First-principles data

Task: estimate the HSE06, on r²SCAN+rVV10's cells result for Rb2LiGaBr6 (rubidium lithium gallium bromide) (Fm-3m, #225).
Answer: HSE06 gap pressure coefficient ∂Eg/∂p 17.5 meV per GPa

Q: What does r²SCAN+U give for NiCoFe4O8 (R3m)?
A: The ρ is 5.21 g/cm³ and the ΔE vs. competing phases is 68 meV/atom.

Task: estimate the r²SCAN result for LiFeS2 (lithium iron sulfide) (I-42d, #122).
Answer: heat of formation -0.95 eV/atom

Task: estimate the GGA-PBE result for Ru4Pt5Pb intermetallic (Cmmm, #65).
Answer: G-modulus 73 GPa and E-modulus 196 GPa

Q: What does GGA-PBE give for Ta4LaB4C (Pmmn, #59)?
A: The ρ is 11.69 g/cm³, the ΔE vs. competing phases is 84 meV/atom, the crystal binding energy relative to isolated atoms is 7.58 eV/atom and the N(EF) is 0.34 per eV per atom.

Q: What does r²SCANh give for AgFeC2O6 (R-3, #148)?
A: The calculated minimum direct band gap is 2.28 eV and the ρ is 4.37 g/cm³.

Task: estimate the HSEsol result for CaCuP (calcium copper phosphide) (P63/mmc, #194).
Answer: magnetization M 0.00 Bohr magnetons per atom

Task: estimate the r²SCAN+rVV10 result for Hf7O8N4 (P-1, #2).
Answer: magnetization M 0.00 Bohr magnetons per atom

Q: What does r²SCAN give for Li2YbPb intermetallic (Fm-3m, #225)?
A: The average volume per atom is 20.9 A^3/atom.

Task: estimate the HSE result for LuTeF (Cmcm, #63).
Answer: calculated bandgap energy 2.13 eV

Task: estimate the r²SCAN result for KLiOs2O6 (potassium lithium osmium oxide) (R3, #146).
Answer: heat of formation -1.43 eV/atom

Q: What does r²SCAN give for Cs2PdSb2 (cesium palladium antimonide) (Cmcm, #63)?
A: The magnetization M is 0.00 Bohr magnetons per atom.